Computed values

We ran mBEEF on La2Ni3PtSi2Ge2 [I212121] and found that its near-Fermi-level density of states (DOS, window half-width ≈ 0.4 eV) is 0.561 states/eV per atom.
We ran DFT-PBEsol on CoRb2S2 [Ibam] (remark: not the ground state) and found that its near-Fermi-level density of states (DOS, window half-width ≈ 0.4 eV) is 0.598 states/eV per atom, its spin polarization near EF is -74.13 % and its maximum site-projected spin moment is 2.173 μB.
We ran DFT-PBEsol on Sn_Si (next to 4 Ni and 6 V) in NiSiV [P3m1] (1 of 12 replaced) and found that its near-Fermi-level density of states (DOS, window half-width ≈ 0.4 eV) is 0.781 states/eV per atom, its spin polarization near EF is -0.47 %, its cell spin magnetic moment is 3.949 μB and its maximum site-projected spin moment is 0.494 μB.
When Ga4La2PtZn3 [P-4m2] is calculated with r2SCAN+D3(BJ)-ATM, the near-Fermi-level density of states (DOS, window half-width ≈ 0.4 eV) is 0.414 states/eV per atom.
When a neutral Sc-on-Mg antisite in MgSc2Al9 [P4/mmm] (48-atom cell) is calculated with OFR2, the near-Fermi-level density of states (DOS, window half-width ≈ 0.4 eV) is 0.364 states/eV per atom.
When Mn substituting for Ge in Fe3Ge [Pm-3m] (1 in 8) is calculated with SOGGA (remark: doubtful: the run may have ended in a false, metastable or unconverged electronic or spin state), the near-Fermi-level density of states (DOS, window half-width ≈ 0.4 eV) is 0.910 states/eV per atom, the spin polarization near EF is -38.72 %, the cell spin magnetic moment is 57.01 μB and the maximum site-projected spin moment is 3.024 μB.
We ran DFT-PBEsol on Ge_Ga in As2GaIn2Sb [P-3m1] (1 of 4 replaced) and found that its near-Fermi-level density of states (DOS, window half-width ≈ 0.4 eV) is 0.470 states/eV per atom.
When Ag substituting for Ni in Ir4Ni [R-3m] (1 in 7) is calculated with DFT-PBEsol, the near-Fermi-level density of states (DOS, window half-width ≈ 0.4 eV) is 1.119 states/eV per atom.
When Co2Ti5 [C2/c] is calculated with hybrid DFT (HSE06) (remark: doubtful: the average over energy may be far from the value at the Fermi level itself, and can even change the other way), the near-Fermi-level density of states (DOS, window half-width ≈ 0.4 eV) is 0.423 states/eV per atom.
We ran DFT (r2SCAN) on Cd substituting for Mg in MgPtPdAu [Pmmm] (1 in 8) and found that its near-Fermi-level density of states (DOS, window half-width ≈ 0.4 eV) is 0.528 states/eV per atom.
When a neutral Rh-on-Sn antisite in LuRhSn [P31m] (27-atom cell) is calculated with r2SCAN+SOC, the near-Fermi-level density of states (DOS, window half-width ≈ 0.4 eV) is 0.537 states/eV per atom.
When Cr_Mo (site 1 of 2) in C7Mo2NbTa4 [Cm] (1 of 6 replaced) is calculated with hybrid DFT (HSE06) (remark: doubtful: the cell isn't fully relaxed), the near-Fermi-level density of states (DOS, window half-width ≈ 0.4 eV) is 0.275 states/eV per atom, the spin polarization near EF is 0.22 %, the cell spin magnetic moment is 2.852 μB and the maximum site-projected spin moment is 2.565 μB.
We ran AM05 on In_Ti (next to 9 Pd and 5 Ti) in Pd5Ti3 [P4/mmm] (16.7% In substitution) and found that its near-Fermi-level density of states (DOS, window half-width ≈ 0.4 eV) is 0.685 states/eV per atom.
When Cd_Mg (site 3 of 3) in Mg2Pt3Zr [P-3m1] (1 of 12 replaced) is calculated with HSEsol, the near-Fermi-level density of states (DOS, window half-width ≈ 0.4 eV) is 0.396 states/eV per atom.
When Ni2PtSc3 [P4/mmm] is calculated with mBEEF, the near-Fermi-level density of states (DOS, window half-width ≈ 0.4 eV) is 0.619 states/eV per atom.
When neutral Ga_Cu in CuGaPt2 [I4/mmm] (32 atoms per supercell) is calculated with hybrid DFT (HSE06), the near-Fermi-level density of states (DOS, window half-width ≈ 0.4 eV) is 0.189 states/eV per atom.
When Al2CaNi3 [P6/mmm] is calculated with DFT-PBEsol, the near-Fermi-level density of states (DOS, window half-width ≈ 0.4 eV) is 0.454 states/eV per atom.
We ran vdW-DF3-opt2 on V3Co [Pm-3n] and found that its near-Fermi-level density of states (DOS, window half-width ≈ 0.4 eV) is 1.055 states/eV per atom.
When In_Mg in AsCoMg [Pnma] (1 of 8 replaced) is calculated with DFT-PBEsol, the near-Fermi-level density of states (DOS, window half-width ≈ 0.4 eV) is 0.607 states/eV per atom, the spin polarization near EF is 1.90 %, the cell spin magnetic moment is 2.53 μB and the maximum site-projected spin moment is 0.354 μB.
We ran N12 on Co_Cu in Cu4LaSc [Cmmm] (1 of 16 replaced) and found that its near-Fermi-level density of states (DOS, window half-width ≈ 0.4 eV) is 0.750 states/eV per atom.
When Ti10Ga6C [P-31m] is calculated with r2SCAN+SOC, the near-Fermi-level density of states (DOS, window half-width ≈ 0.4 eV) is 0.844 states/eV per atom.
We ran DFT-PBEsol on Si substituting for Ga in Co2Ga2Sn [P-3m1] (8.33% Si) and found that its near-Fermi-level density of states (DOS, window half-width ≈ 0.4 eV) is 0.676 states/eV per atom.
We ran MS1 on Mo2S5Se3Ta2 [P3m1] and found that its near-Fermi-level density of states (DOS, window half-width ≈ 0.4 eV) is 0.355 states/eV per atom.
We ran hybrid DFT (HSE06) on BMg2Pt6 [Fm-3m] and found that its near-Fermi-level density of states (DOS, window half-width ≈ 0.4 eV) is 0.375 states/eV per atom.